DFT results

Formula; Case; Theory; Remark; Ga 2p3/2 core ionization energy (relative to the vacuum level of the surface with no adsorbate, calibrated using one experimental peak) [eV]
bare β-Ga2O3(010); "surface Ga atom (bonded to 3 O, and to O of the adsorbate; 0.1 Å below the adsorbate-free surface's top heavy atom) beside intact adsorbed EtOH, coverage 0.73 per nm²"; HSE06 ΔSCF on r2SCAN+rVV10 geometries; "its lab check passed, but had no case like this; the surface is metastable, as it has a lower form; its calibration, in a metal, may not carry over"; 1123.04